- bare Ta(110) surface, ordered monolayer of the carboxylic acid C12H25NO2 (R-COOH → RCOO* + ½ H2, R = 11-aminoundecyl): optB88-vdW on rev-vdW-DF2 geometries (remark: not checked against measurements; a small difference, which magnifies errors; at one density or more, a carboxylate has bent over, and binds through its carbon too) differential reaction energy per molecule from 3.72 to 4.35 molecules/nm² (negative = favorable) -3.5 eV, differential reaction energy per molecule from 4.35 to 5.21 molecules/nm² (negative = favorable) -3.7 eV
- pristine (101) face of TiO$_{2}$ in the anatase structure, ordered monolayer of the carboxylic acid C7HF5O2 (R-COOH → RCOO* + H*, R = pentafluorophenyl, H* on a surface anion): BEEF-vdW on rev-vdW-DF2 geometries (remark: not checked against measurements; a small difference, which magnifies errors) differential reaction energy per molecule from 2.07 to 2.58 molecules/nm² (negative = favorable) -1.8 eV, differential reaction energy per molecule from 2.58 to 3.45 molecules/nm² (negative = favorable) -1.3 eV
- bare Pd(111) surface, ordered monolayer of the amine C18H39N (R-NH2 → RNH2*, R = octadecyl): r²SCAN+rVV10 on rev-vdW-DF2 geometries (remark: not checked against measurements; r2SCAN+rVV10's magnetism here may be an artefact; a small difference, which magnifies errors) differential reaction energy per molecule from 3.81 to 4.36 molecules/nm² (negative = favorable) -1.6 eV, differential reaction energy per molecule from 4.36 to 5.09 molecules/nm² (negative = favorable) -1.2 eV
- clean RuAl(110) surface, ordered monolayer of the phosphonic acid C6H6F9O3P (R-PO(OH)2 → RPO3H* + ½ H2, R = 1H,1H,2H,2H-perfluorohexyl): rev-vdW-DF2 (remark: not checked against measurements; r2SCAN+rVV10's magnetism here may be an artefact; a small difference, which magnifies errors) differential reaction energy per molecule from 2.28 to 2.66 molecules/nm² (negative = favorable) -1.5 eV, differential reaction energy per molecule from 2.66 to 3.19 molecules/nm² (negative = favorable) -2.9 eV